With PBEsol ΔSCF on r2SCAN geometries, we obtain for substitutional mercury on the gallium site (HgGa) in monoclinic Ga2O3 (charge -1, on the Ga site with 6 O at 1.94 to 2.07 Å, atom: Ga with 6 O at 1.90 to 2.06 Å, 3.1 Å from the defect) (remark: such values missed their lab check, which had only other elements) a gallium 2p core-electron binding energy minus its value at the same site in the defect-free lattice of -0.50 eV and a Ga 2p XPS chemical shift vs. the mean of all gallium sites in the defect-free crystal of -0.56 eV.
With PBE0-D3(BJ)//ωB97X-D3(BJ), we obtain for the reaction of GeHI3 with HI to form GeI4 and H2 in the gas phase an enthalpy change from reactants to products at 298 K of -64.7 kJ/mol.
With PBEsol, we obtain for P diffusion along the (10-13)[1-210] symmetric tilt grain boundary in hcp Ru (remark: the same calculation in r2SCAN missed its lab check) a sum of migration energy along [1-210] and any defect formation energy of 3.04 eV, a sum of migration energy along [30-3-2] and any defect formation energy of 4.38 eV, an activation energy in the easiest direction minus the bulk value of -0.92 eV and an activation energy in the easiest direction minus the bulk value, plus the segregation energy of -2.00 eV.
With HSE06-D3(BJ)//r2SCAN+rVV10, we obtain for the etch step (*O)SiF3 + HCl(g) + NH3(g) → *OH + NH3(g) + SiClF3(g) (HCl breaking the last Si-O back bond, with NH3 as the proton's relay; once the site has reacted with 1 HF) on α-quartz SiO2(0001) with 9.7 geminal silanols per nm² (1.44 nm² cell) (remark: not checked against measurements; a proton is already shared or passed in the adsorbed state) a simultaneous adsorption energy of both reactant molecules (below zero when bound) of -1.44 eV.